otherwise H-covered Ge(110), band of the Ge-H stretch of GeH bonded to three Ge (one mode per cell) at the reacting site before the step AsH3(g) → AsH2* + H* (at two bonded surface atoms (bare Ge and bare Ge)), 1.4 nm² cell by rev-vdW-DF2 -> mean length of the stretching bonds 1.566 Å
amorphous Si2N2O functionalized with NH2 at 1.7/nm², OH at 3.4/nm² and NH at 3.4/nm², reaction C3H9OSi* + H* → C3H10OSi at a full inhibitor layer of (dimethylamino)trimethylsilane (bound by SiMe3(NMe2) + H* → SiC3H9* + C2H7N; 2.5 per nm²), slab cell with a surface area of 1.18 nm² by transition-state theory on ωB97M-V//r²SCAN+rVV10 (remark: r2SCAN+rVV10 missed its lab check on layers' densities and losses; an upper limit; from a constrained structure, not a true saddle; its edge-sharing tetrahedra may be unusually reactive; one patch of a glass that a learned potential made; the loss may only thin the layer; the slab has a lower form; with estimated vibrations) -> log10 of the net rate per site in s⁻¹, ignoring competing reactions (150 °C) -31.3, log10 of the net rate per site in s⁻¹, ignoring competing reactions (250 °C) -22.8, log10 of the net rate per site in s⁻¹, ignoring competing reactions (350 °C) -16.9, log10 of the net rate per site in s⁻¹, ignoring competing reactions (450 °C) -12.7
second intermediate in the aqueous cleavage of the Si-O bond of Si(OSiH3)2(CH3)-OSiH3 (a cluster model of a low-k organosilicate) by HF with acetic acid, 3 further explicit waters, etchant at 1 mol/L, its parts already together, associative path; at this point: adduct by B3LYP-D4/C-PCM -> Si-O distance (bond to the leaving group) 2.013 Å, Si-F distance (new bond) 1.739 Å, angle between the new bond and the bond to the leaving group 174 degrees
zinc blende Al0.67Sc0.33N with Ti on 12.5% of the cation sites and compensating vacancies on 4.17% of the cation sites, stress-free, one quasi-random Al24Sc16Ti6N48 cell by r²SCAN+rVV10 -> effective coordination number of N 3.6, mean bond length of N 1.952 Å